Computed values

PBEsol+DMFT predicts that orthorhombic chromium diarsenide [#34] (2.5 GPa) has a largest long-lived d-shell local moment in the paramagnetic state of 2.539 Bohr magnetons and a max. d-shell μ_inst of 2.934 Bohr magnetons. PBEsol+DMFT gives tetragonal RuCoSi [#129] (biaxially strained by -3% in the (001) plane) a largest long-lived d-shell local moment in the paramagnetic state of 0.290 Bohr magnetons, a max. d-shell μ_inst of 1.477 Bohr magnetons and a mass enhancement m*/m of 1.465. PBEsol+DMFT predicts that NiNb2S4Se2 [C2/m] (+1.2% shear strain between [001] and [010]) has a largest long-lived d-shell local moment in the paramagnetic state of 0.073 Bohr magnetons, a max. d-shell μ_inst of 1.655 Bohr magnetons and a mass enhancement m*/m of 1.088. PBEsol+DMFT gives monoclinic SrV2MoO8 [#12] (biaxially strained by -1.5% in the (010) plane) a largest long-lived d-shell local moment in the paramagnetic state of 1.422 Bohr magnetons and a max. d-shell μ_inst of 1.974 Bohr magnetons. PBEsol+DMFT gives cubic RuCu [#221] a largest long-lived d-shell local moment in the paramagnetic state of 0.371 Bohr magnetons, a max. d-shell μ_inst of 1.618 Bohr magnetons and a mass enhancement m*/m of 1.360. PBEsol+DMFT predicts that tetragonal FeRh4AuGa2 [#123] has a largest long-lived d-shell local moment in the paramagnetic state of 2.997 Bohr magnetons and a max. d-shell μ_inst of 3.130 Bohr magnetons. PBEsol+DMFT gives CaTiSe3 [Pm-3m] a largest long-lived d-shell local moment in the paramagnetic state of 0.077 Bohr magnetons, a max. d-shell μ_inst of 1.494 Bohr magnetons and a mass enhancement m*/m of 1.053. PBEsol+DMFT gives orthorhombic Co5NiAl6 [#65] a largest long-lived d-shell local moment in the paramagnetic state of 0.228 Bohr magnetons, a max. d-shell μ_inst of 1.323 Bohr magnetons and a mass enhancement m*/m of 1.436. PBEsol+DMFT gives rhombohedral vanadium disulfide [#160] (keeping the TaS2 lattice) a largest long-lived d-shell local moment in the paramagnetic state of 0.594 Bohr magnetons, a max. d-shell μ_inst of 1.859 Bohr magnetons and a mass enhancement m*/m of 1.589. PBEsol+DMFT predicts that monoclinic NiTlSe [#12] has a largest long-lived d-shell local moment in the paramagnetic state of 0.099 Bohr magnetons, a max. d-shell μ_inst of 0.997 Bohr magnetons and a mass enhancement m*/m of 1.271. PBEsol+DMFT predicts that tetragonal Pb4MnSe2Te3 [#107] (biaxially strained by -2.4% in the (001) plane) (remark: not the ground state) has a largest long-lived d-shell local moment in the paramagnetic state of 4.837 Bohr magnetons and a max. d-shell μ_inst of 4.855 Bohr magnetons. PBEsol+DMFT predicts that LiRhSe2 [R-3m] has a largest long-lived d-shell local moment in the paramagnetic state of 0.000 Bohr magnetons and a max. d-shell μ_inst of 1.162 Bohr magnetons.